Relaxed structures from a DFT study of In on Si's site at the Si core of the 90° Shockley partial in SiC (F-43m)

They can include metastable forms and reference structures, such as a clean host or a free molecule. Learned potentials proposed many of the starting structures, and made any amorphous part.

The defect in the dipole's cell (C288InSi287, charge +1), relaxed in r2SCAN:
576
Lattice="15.0888 -15.1411 0.0158 16.9147 15.1411 -0.0209 0 0 12.3218" pbc="T T T"
C 8.446 -7.883 0.016
C 15.65 -5.364 0.005
C 20.929 -5.376 0.006
Si 22.701 -4.781 0.022
Si 6.574 -4.696 0.011
Si 17.435 -4.732 0.002
C 6.314 -2.853 0.011
C 22.754 -2.897 0.023
C 27.844 -2.917 0.006
C 12.212 -2.829 0.002
C 17.544 -2.843 0
Si 2.862 -2.202 0.008
Si 14.041 -2.207 0.003
C 2.623 -0.306 0.018
C 14.284 -0.317 0.004
Si 5.994 0.427 0.025
C 16.272 2.21 -0.003
C 27.268 2.157 0.003
Si 18.077 2.843 -0.007
Si 29.043 2.828 -0.009
Si 12.818 2.897 -0.002
C 18.148 4.731 0
C 23.549 4.682 0.027
C 12.86 4.761 0.004
Si 25.352 5.331 0.003
Si 14.627 5.377 0.001
Si 19.946 5.351 0.003
C 9.338 7.247 -0.003
C 19.958 7.244 0.001
C 14.632 7.254 0.005
Si 11.104 7.856 0.019
Si 16.398 7.886 -0.001
Si 21.747 7.876 0.006
C 11.081 9.717 0.046
C 16.358 9.774 -0.006
C 21.711 9.765 -0.004
Si 12.826 10.356 0.004
Si 18.122 10.406 -0.008
C 18.02 12.299 -0.017
Si 10.921 0.487 0.109
Si 23.544 2.757 0.064
Si 24.524 -2.321 0.169
C 25.057 -0.499 0.605
Si 8.752 0.553 1.2
C 26.591 -0.493 1.314
C 13.053 -12.938 1.544
Si 14.811 -12.294 1.548
C 14.739 -10.407 1.547
C 20.024 -10.35 1.535
Si 16.503 -9.767 1.546
C 11.135 -7.896 1.548
C 16.493 -7.883 1.544
C 21.775 -7.873 1.539
Si 12.933 -7.259 1.548
Si 18.261 -7.245 1.544
C 12.975 -5.358 1.55
C 18.295 -5.365 1.543
C 7.559 -5.291 1.545
Si 9.408 -4.695 1.544
Si 14.778 -4.732 1.546
Si 20.069 -4.748 1.545
C 20.152 -2.865 1.539
C 14.89 -2.838 1.549
Si 16.703 -2.205 1.539
C 22.171 -0.379 1.488
C 16.933 -0.318 1.525
Si 18.761 0.313 1.497
Si 30.172 0.312 1.507
C 3.251 2.236 1.534
C 13.637 2.22 1.54
C 18.957 2.2 1.527
C 8.444 2.355 1.485
Si 20.794 2.806 1.532
Si 4.964 2.931 1.518
Si 15.422 2.852 1.539
Si 10.2 2.959 1.532
C 15.49 4.736 1.541
C 20.845 4.709 1.542
C 26.244 4.664 1.538
C 10.218 4.802 1.539
Si 6.691 5.416 1.511
Si 11.989 5.386 1.544
Si 17.272 5.367 1.54
C 17.285 7.257 1.54
C 22.668 7.251 1.548
Si 13.747 7.874 1.546
Si 19.067 7.887 1.539
C 13.712 9.75 1.548
C 19.032 9.783 1.536
Si 15.46 10.395 1.536
Si 20.811 10.424 1.534
C 15.367 12.28 1.523
Si 17.103 12.927 1.523
C 16.892 14.821 1.513
Si 11.133 -9.809 1.551
Si 23.545 -7.286 1.55
Si 7.548 -7.228 1.557
C 23.543 -5.441 1.558
Si 25.292 -4.835 1.624
C 3.781 -2.815 1.571
C 9.577 -2.831 1.64
Si 21.926 -2.269 1.552
Si 26.965 -2.329 1.553
Si 5.561 -2.161 1.563
Si 11.367 -2.196 1.562
C 5.308 -0.254 1.606
C 11.717 -0.307 1.589
Si 13.489 0.333 1.554
Si 3.457 0.352 1.563
Si 26.268 2.727 1.55
Si 22.654 5.329 1.566
C 11.987 7.245 1.556
C 25.263 -2.993 1.714
C 24.383 2.108 1.655
Si 23.92 0.234 1.867
C 9.085 -0.274 2.923
C 29.279 -0.337 3.008
Si 21.341 0.271 3.017
Si 27.4 0.265 2.961
Si 7.573 2.972 3.025
C 7.574 4.816 3.049
C 15.712 -12.926 3.087
Si 17.455 -12.278 3.09
C 12.053 -10.428 3.087
C 17.393 -10.398 3.086
Si 13.834 -9.785 3.086
Si 19.143 -9.748 3.083
C 8.445 -7.888 3.096
C 13.828 -7.891 3.086
C 19.131 -7.88 3.084
Si 10.247 -7.253 3.095
Si 15.609 -7.256 3.085
Si 20.894 -7.265 3.081
C 15.652 -5.367 3.084
C 20.905 -5.411 3.084
C 10.281 -5.346 3.098
Si 22.67 -4.841 3.091
Si 12.097 -4.719 3.096
Si 17.436 -4.733 3.083
Si 6.658 -4.641 3.087
C 22.678 -3.016 3.088
C 27.847 -2.903 3.101
C 12.215 -2.814 3.119
C 17.541 -2.846 3.08
C 6.65 -2.671 3.08
Si 2.847 -2.204 3.094
Si 14.045 -2.203 3.1
Si 19.33 -2.221 3.076
Si 8.636 -2.134 3.052
C 2.617 -0.307 3.087
C 14.285 -0.312 3.106
C 19.545 -0.333 3.055
Si 0.814 0.325 3.07
Si 16.102 0.326 3.081
Si 10.862 0.355 3.098
C 11.012 2.241 3.064
C 16.279 2.212 3.076
C 21.656 2.158 3.095
C 27.243 2.162 3.063
C 5.821 2.356 3.063
Si 18.085 2.843 3.072
Si 29.032 2.816 3.058
Si 12.789 2.86 3.077
C 12.843 4.737 3.083
C 18.156 4.736 3.077
C 23.545 4.68 3.128
Si 25.352 5.326 3.085
Si 9.34 5.409 3.075
Si 14.617 5.365 3.081
Si 19.956 5.358 3.081
C 14.626 7.244 3.084
C 9.337 7.257 3.082
C 19.975 7.264 3.078
Si 11.107 7.851 3.102
Si 16.394 7.882 3.08
Si 21.772 7.904 3.082
C 11.09 9.701 3.129
C 16.355 9.769 3.076
C 21.763 9.83 3.073
Si 12.826 10.359 3.093
Si 18.119 10.404 3.073
C 18.011 12.294 3.069
Si 14.462 12.915 3.055
Si 5.982 0.51 3.183
Si 23.532 2.758 3.184
Si 24.358 -2.345 3.266
C 23.845 -0.512 3.73
Si 8.115 0.521 4.272
C 22.305 -0.5 4.403
C 26.734 -0.381 4.545
C 13.038 -12.942 4.62
Si 14.804 -12.3 4.625
C 14.735 -10.412 4.627
C 20.027 -10.358 4.629
Si 11.153 -9.792 4.631
Si 16.5 -9.771 4.626
C 11.15 -7.891 4.63
C 16.491 -7.887 4.625
C 21.776 -7.872 4.623
Si 12.941 -7.258 4.627
Si 23.545 -7.277 4.638
Si 7.547 -7.236 4.635
Si 18.258 -7.249 4.623
C 12.986 -5.362 4.628
C 18.291 -5.372 4.623
C 23.544 -5.425 4.644
C 7.554 -5.302 4.632
Si 20.063 -4.761 4.622
Si 9.376 -4.679 4.629
Si 14.786 -4.734 4.626
C 20.14 -2.889 4.619
C 3.809 -2.828 4.622
C 14.905 -2.843 4.63
Si 21.91 -2.325 4.61
Si 26.958 -2.272 4.63
Si 5.587 -2.159 4.619
Si 16.709 -2.205 4.623
C 16.932 -0.317 4.619
Si 3.416 0.345 4.634
Si 13.44 0.341 4.645
Si 18.741 0.318 4.601
Si 30.148 0.308 4.568
C 3.253 2.233 4.617
C 13.631 2.222 4.62
C 18.945 2.207 4.616
C 8.431 2.325 4.556
Si 15.422 2.849 4.617
Si 20.775 2.821 4.62
Si 26.338 2.805 4.636
Si 4.973 2.919 4.619
Si 10.191 2.911 4.598
C 15.49 4.735 4.62
C 20.838 4.721 4.626
C 26.28 4.708 4.621
C 10.211 4.771 4.61
Si 22.647 5.341 4.648
Si 6.693 5.414 4.598
Si 11.982 5.375 4.625
Si 17.274 5.366 4.618
C 11.984 7.237 4.638
C 17.288 7.256 4.619
C 22.665 7.259 4.629
Si 13.746 7.868 4.626
Si 19.07 7.886 4.618
C 13.714 9.741 4.627
C 19.037 9.782 4.612
Si 15.459 10.395 4.615
Si 20.817 10.42 4.611
C 15.364 12.285 4.603
Si 17.102 12.929 4.602
C 16.886 14.822 4.581
Si 25.3 -4.823 4.683
C 25.277 -2.973 4.738
C 9.414 -2.737 4.652
Si 11.312 -2.168 4.656
C 5.185 -0.283 4.669
C 11.573 -0.274 4.692
C 24.556 2.141 4.74
Si 24.988 0.26 4.952
C 7.817 -0.286 5.989
Si 21.514 0.262 6.047
Si 8.332 -2.154 6.106
C 19.633 -0.335 6.101
C 29.359 -0.341 6.124
Si 27.565 0.263 6.08
C 21.688 2.16 6.136
C 5.868 2.261 6.143
Si 7.579 2.946 6.106
C 7.574 4.796 6.13
Si 9.341 5.394 6.149
C 18.03 12.3 6.143
Si 14.465 12.906 6.141
C 15.709 -12.927 6.166
Si 17.453 -12.279 6.168
C 12.058 -10.426 6.17
C 17.393 -10.395 6.166
Si 13.837 -9.784 6.169
Si 19.143 -9.735 6.161
C 8.446 -7.884 6.177
C 13.831 -7.891 6.167
C 19.137 -7.865 6.163
Si 10.248 -7.252 6.165
Si 15.611 -7.256 6.166
Si 20.904 -7.245 6.162
C 15.656 -5.367 6.165
C 20.928 -5.376 6.167
C 10.282 -5.337 6.154
Si 22.701 -4.781 6.183
Si 6.606 -4.701 6.171
Si 12.101 -4.726 6.164
Si 17.439 -4.732 6.163
C 22.754 -2.898 6.184
C 27.842 -2.917 6.167
C 6.529 -2.803 6.166
C 12.208 -2.828 6.164
C 17.551 -2.843 6.16
Si 2.877 -2.202 6.168
Si 14.046 -2.205 6.164
Si 19.344 -2.218 6.152
C 2.622 -0.309 6.181
C 14.284 -0.316 6.166
Si 0.806 0.324 6.156
Si 16.092 0.325 6.153
Si 6.039 0.372 6.176
C 16.273 2.212 6.158
C 27.267 2.155 6.164
C 11.06 2.343 6.154
Si 18.079 2.845 6.154
Si 23.544 2.757 6.225
Si 29.043 2.824 6.152
Si 12.822 2.9 6.159
C 18.151 4.735 6.16
C 23.549 4.683 6.188
C 12.861 4.763 6.165
Si 25.353 5.329 6.164
Si 14.628 5.379 6.162
Si 19.95 5.356 6.164
C 9.338 7.245 6.158
C 14.633 7.255 6.166
C 19.966 7.255 6.162
Si 11.103 7.855 6.18
Si 16.4 7.888 6.159
Si 21.758 7.887 6.167
C 11.08 9.716 6.207
C 16.362 9.775 6.155
C 21.733 9.791 6.156
Si 12.825 10.356 6.165
Si 18.127 10.408 6.152
Si 24.524 -2.322 6.33
Si 10.922 0.501 6.28
C 25.057 -0.499 6.766
Si 8.787 0.517 7.347
C 26.59 -0.494 7.476
C 9.414 -2.731 7.597
C 22.171 -0.379 7.649
C 8.443 2.325 7.629
C 13.053 -12.939 7.705
Si 14.811 -12.295 7.708
C 14.739 -10.409 7.708
C 20.027 -10.361 7.69
Si 11.134 -9.814 7.709
Si 16.503 -9.768 7.706
C 11.14 -7.905 7.702
C 16.494 -7.884 7.705
C 21.774 -7.874 7.698
Si 12.936 -7.264 7.705
Si 23.545 -7.287 7.711
Si 7.548 -7.234 7.72
Si 18.261 -7.245 7.704
C 12.982 -5.363 7.703
C 18.296 -5.365 7.704
C 23.542 -5.442 7.719
C 7.555 -5.299 7.708
Si 9.377 -4.675 7.67
Si 14.784 -4.734 7.704
Si 20.069 -4.748 7.706
C 20.154 -2.865 7.7
C 3.823 -2.813 7.715
C 14.901 -2.84 7.701
Si 21.927 -2.269 7.714
Si 26.964 -2.329 7.714
Si 5.613 -2.158 7.732
Si 11.345 -2.168 7.686
Si 16.709 -2.205 7.696
C 16.936 -0.317 7.685
Si 3.462 0.349 7.715
Si 13.492 0.335 7.718
Si 18.763 0.314 7.657
Si 30.171 0.311 7.668
C 3.257 2.232 7.691
C 13.64 2.222 7.701
C 18.958 2.201 7.688
Si 26.268 2.726 7.711
Si 20.795 2.807 7.693
Si 4.974 2.916 7.669
Si 15.424 2.853 7.7
Si 10.198 2.953 7.689
C 15.492 4.738 7.702
C 20.845 4.711 7.702
C 26.245 4.663 7.698
C 10.215 4.797 7.7
Si 22.654 5.329 7.727
Si 6.691 5.415 7.668
Si 11.987 5.384 7.705
Si 17.274 5.37 7.7
C 11.986 7.244 7.717
C 17.289 7.26 7.701
C 22.668 7.253 7.71
Si 13.746 7.874 7.707
Si 19.071 7.891 7.7
C 13.711 9.749 7.708
C 19.04 9.788 7.696
Si 15.46 10.395 7.695
Si 20.821 10.427 7.696
C 15.366 12.28 7.681
Si 17.103 12.927 7.679
C 16.891 14.82 7.673
Si 25.291 -4.835 7.785
C 5.327 -0.262 7.761
C 11.722 -0.297 7.75
C 24.383 2.107 7.816
C 25.262 -2.993 7.875
Si 23.92 0.234 8.028
C 9.065 -0.269 9.099
Si 27.4 0.265 9.122
C 15.713 -12.926 9.246
Si 17.456 -12.277 9.247
C 12.053 -10.428 9.248
C 17.393 -10.398 9.245
Si 13.834 -9.785 9.247
Si 19.143 -9.748 9.238
C 13.828 -7.891 9.246
C 19.131 -7.881 9.242
Si 10.247 -7.252 9.235
Si 15.609 -7.256 9.245
Si 20.894 -7.265 9.241
C 15.652 -5.367 9.244
C 20.905 -5.411 9.246
C 10.28 -5.344 9.212
Si 12.098 -4.719 9.238
Si 17.436 -4.733 9.243
C 22.677 -3.016 9.25
C 12.217 -2.815 9.231
C 17.542 -2.845 9.24
Si 2.85 -2.204 9.241
Si 14.047 -2.202 9.238
Si 19.33 -2.221 9.238
Si 8.628 -2.133 9.179
C 2.622 -0.307 9.241
C 19.545 -0.333 9.216
C 29.279 -0.338 9.169
Si 0.815 0.326 9.227
Si 16.105 0.326 9.241
Si 21.341 0.271 9.178
C 11.011 2.243 9.224
C 16.28 2.212 9.237
C 27.243 2.162 9.224
C 5.82 2.355 9.224
Si 18.086 2.843 9.233
Si 29.032 2.816 9.219
Si 12.789 2.86 9.237
Si 7.575 2.973 9.172
C 12.843 4.737 9.244
C 18.156 4.736 9.238
C 7.573 4.816 9.203
Si 25.352 5.326 9.247
Si 9.34 5.409 9.235
Si 14.617 5.365 9.242
Si 19.956 5.359 9.242
C 14.626 7.245 9.245
C 9.336 7.257 9.243
C 19.976 7.264 9.24
Si 16.394 7.882 9.24
Si 21.772 7.904 9.247
C 16.356 9.769 9.235
C 21.762 9.83 9.237
Si 18.119 10.404 9.232
C 18.013 12.295 9.217
Si 14.462 12.915 9.214
C 8.445 -7.888 9.256
Si 22.67 -4.841 9.252
Si 6.657 -4.643 9.259
C 27.847 -2.903 9.261
C 6.649 -2.674 9.261
C 14.29 -0.311 9.264
Si 10.861 0.359 9.263
Si 5.967 0.513 9.334
C 21.656 2.158 9.256
Si 23.532 2.758 9.345
C 23.545 4.68 9.288
Si 11.107 7.851 9.262
C 11.09 9.701 9.289
Si 12.826 10.359 9.254
Si 24.358 -2.345 9.427
C 23.845 -0.512 9.891
Si 8.115 0.561 10.453
C 9.564 -2.825 10.613
C 22.305 -0.5 10.564
C 26.734 -0.38 10.707
Si 30.149 0.309 10.728
C 8.433 2.357 10.704
C 16.888 14.823 10.74
C 13.038 -12.941 10.781
Si 14.804 -12.299 10.785
C 14.735 -10.411 10.788
C 20.025 -10.349 10.785
Si 11.151 -9.786 10.789
Si 16.5 -9.77 10.786
C 11.145 -7.883 10.782
C 16.49 -7.886 10.786
C 21.776 -7.871 10.782
Si 12.938 -7.254 10.785
Si 23.546 -7.276 10.799
Si 7.547 -7.229 10.799
Si 18.258 -7.249 10.783
C 12.981 -5.357 10.781
C 18.29 -5.372 10.784
C 23.545 -5.424 10.805
C 7.558 -5.294 10.796
Si 20.062 -4.762 10.784
Si 25.301 -4.823 10.844
Si 9.403 -4.691 10.756
Si 14.781 -4.732 10.784
C 20.138 -2.889 10.781
C 3.771 -2.826 10.767
C 14.895 -2.841 10.783
Si 21.909 -2.325 10.771
Si 26.959 -2.271 10.791
Si 5.543 -2.168 10.792
Si 11.339 -2.193 10.777
Si 16.704 -2.205 10.781
C 5.188 -0.276 10.825
C 11.577 -0.285 10.845
C 16.932 -0.318 10.78
Si 13.443 0.338 10.803
Si 18.741 0.317 10.762
Si 3.41 0.353 10.789
C 3.248 2.238 10.775
C 13.63 2.22 10.781
C 18.945 2.206 10.777
Si 15.421 2.849 10.777
Si 20.774 2.82 10.78
Si 26.339 2.807 10.797
Si 4.966 2.934 10.78
Si 10.193 2.921 10.756
C 15.489 4.734 10.781
C 20.838 4.72 10.787
C 26.28 4.709 10.782
C 10.214 4.778 10.771
Si 22.648 5.34 10.809
Si 6.694 5.416 10.757
Si 11.983 5.378 10.786
Si 17.272 5.365 10.779
C 11.985 7.239 10.799
C 17.285 7.254 10.779
C 22.665 7.258 10.791
Si 13.746 7.869 10.787
Si 19.067 7.883 10.78
C 13.714 9.742 10.787
C 19.03 9.779 10.772
Si 15.459 10.396 10.775
Si 20.808 10.417 10.775
C 15.365 12.286 10.76
Si 17.103 12.929 10.759
C 25.278 -2.973 10.9
C 24.557 2.142 10.901
Si 24.988 0.26 11.113
C 7.74 -0.09 12.163
Si 21.513 0.262 12.208
Si 27.566 0.264 12.24
C 15.707 -12.926 12.327
Si 17.451 -12.276 12.331
C 12.056 -10.419 12.331
C 17.394 -10.393 12.327
Si 13.836 -9.779 12.33
Si 19.143 -9.731 12.323
C 13.827 -7.886 12.328
C 19.137 -7.863 12.324
Si 15.609 -7.254 12.327
Si 10.247 -7.248 12.325
Si 20.905 -7.245 12.323
C 10.285 -5.34 12.314
Si 12.099 -4.724 12.324
In 8.369 -2.17 12.281
Si 19.34 -2.218 12.313
C 19.632 -0.336 12.262
C 29.361 -0.34 12.284
Si 0.805 0.326 12.316
Si 16.091 0.324 12.313
C 21.688 2.159 12.297
C 5.842 2.302 12.309
C 11.053 2.334 12.314
Si 7.573 2.953 12.271
C 7.573 4.803 12.292
Si 9.341 5.397 12.31
Si 14.468 12.907 12.302
